DFT results

formula; space group; functional; lowest zone-center optical phonon frequency (negative if imaginary) [cm⁻¹]
TiCo3Al2; Cmmm; PET-OMat-S (machine-learned potential); 142.6